Simulation summary

Q: What does r²SCAN+U give for LiMoO2 (#227)?
A: The maximum on-site magnetic moment is 1.70 μB, the magnetization is 0.00 T and the magnetic energy difference ΔE = E_other − EFM (lowest-energy other order) is -260 meV per magnetic atom.

Task: estimate the r²SCAN result for Mn5GeB2 (#140).
Answer: maximum on-site magnetic moment 2.65 μB, magnetization 1.44 T, absolute DOS spin polarization at EF 25 % and magnetic energy difference ΔE = E_other − EFM (lowest-energy other order) 39 meV per magnetic atom

Task: estimate the r²SCAN result for Zr4CoGa (#124).
Answer: maximum on-site magnetic moment 0.54 μB, magnetization 0.00 T, absolute DOS spin polarization at EF 0.00 % and magnetic energy difference ΔE = E_other − EFM (lowest-energy other order) -4 meV per magnetic atom

Task: estimate the HSEsol result for GdFe15InSi15O48 (#1).
Answer: maximum on-site magnetic moment 6.85 μB, magnetization 0.04 T and magnetic energy difference ΔE = E_other − EFM (lowest-energy other order) -2 meV per magnetic atom

Task: estimate the r²SCAN+U result for La2MgMnO6 (#14).
Answer: maximum on-site magnetic moment 2.57 μB, magnetization 0.00 T and magnetic energy difference ΔE = E_other − EFM (lowest-energy other order) -3 meV per magnetic atom

Task: estimate the r²SCAN+U result for Mg32V7MoO40 (#83) (remark: the magnetic order is undecided).
Answer: maximum on-site magnetic moment 2.21 μB, magnetization 0.02 T and magnetic energy difference ΔE = E_other − EFM (lowest-energy other order) -37 meV per magnetic atom

Q: What does r²SCAN give for HfNbS3 (C2/m)?
A: The maximum on-site magnetic moment is 1.00 μB, the magnetization is 0.00 T, the absolute DOS spin polarization at EF is 19 % and the magnetic energy difference ΔE = E_other − EFM (lowest-energy other order) is -87 meV per magnetic atom.

Task: estimate the r²SCAN result for SrCa2Ni3Ir3 (#5) (remark: the magnetic order is undecided).
Answer: maximum on-site magnetic moment 0.19 μB, magnetization 0.05 T, absolute DOS spin polarization at EF 6 % and magnetic energy difference ΔE = E_other − EFM (lowest-energy other order) 1.4 meV per magnetic atom

Task: estimate the r²SCAN+rVV10 result for Mg3VS4 (R-3m).
Answer: maximum on-site magnetic moment 2.39 μB, magnetization 0.00 T and magnetic energy difference ΔE = E_other − EFM (lowest-energy other order) -105 meV per magnetic atom

Q: What does r²SCAN give for Th2Co2In (#127)?
A: The maximum on-site magnetic moment is 1.24 μB, the magnetization is 0.00 T, the absolute DOS spin polarization at EF is 0.00 % and the magnetic energy difference ΔE = E_other − EFM (lowest-energy other order) is -35 meV per magnetic atom.

Q: What does r²SCAN give for Y3Ga3Ti2O12 (#230) (remark: the magnetic order is undecided)?
A: The maximum on-site magnetic moment is 0.70 μB, the magnetization is 0.02 T and the magnetic energy difference ΔE = E_other − EFM (lowest-energy other order) is 0.0 meV per magnetic atom.

Task: estimate the r²SCAN result for LiFe7Co16Sn7P (R3m).
Answer: maximum on-site magnetic moment 3.21 μB, magnetization 1.24 T, absolute DOS spin polarization at EF 100 % and magnetic energy difference ΔE = E_other − EFM (lowest-energy other order) 18 meV per magnetic atom